Simulation summary

| crystal | case | functional | remark | result |
|---|---|---|---|---|
| H/Ge(110) at a coverage of one H on every top-layer Ge atom | etch step (*Ge)(*GeH)2GeH + N2O(g) → (*GeH)2GeH-O-*Ge + N2(g) (N2O inserting O into the Ge-Ge back bond), cell area 1.36 nm² | r2SCAN+rVV10 | not checked against measurements | initial-state adsorption energy Ead (negative for binding) -0.14 eV; ΣE(isolated products) − ΣE(isolated reactants) -2.39 eV; ΔE (separated reactants → adsorbed products) -2.47 eV; energy required to desorb the volatile reaction product 0.07 eV |
| (101) face of α-cristobalite (SiO2) bearing 4.9 single silanols (≡Si–OH) per square nanometre | reaction O-SnMe(NMe2)2* + NH3 → O-SnMe(NH2)(NMe2)* + HNMe2 (co-reactant's ligand exchange; following O-H* + SnMe(NMe2)3 → O-SnMe(NMe2)2* + HNMe2; the grafted Sn is bonded to one O of the surface), cell area 1.63 nm² | r2SCAN+rVV10 | not checked against measurements | reactant Ead (negative for exothermic adsorption) -0.64 eV; final-state energy with the by-product desorbed, referenced to the isolated reactants -0.01 eV; E_rxn at the preferred site among those considered (non-interacting reactants to non-interacting products) -0.08 eV; energy of the adsorbed products relative to the separated reactants, prior to desorption -1.02 eV; energy cost of releasing the product molecule from the surface into the gas phase 1.02 eV |
| H-terminated Si(100)-(2×1) with one H per dimer atom | reaction Si-H* + TaF5 → Si-TaF4* + HF (ligand exchange on a hydrogen-ended surface), cell area 1.18 nm² | rev-vdW-DF2//r2SCAN+rVV10 | not checked against measurements | reactant Ead (negative for exothermic adsorption) -0.52 eV; final-state energy with the by-product desorbed, referenced to the isolated reactants 1.09 eV; energy of the adsorbed products relative to the separated reactants, prior to desorption 0.85 eV; energy cost of releasing the product molecule from the surface into the gas phase 0.24 eV |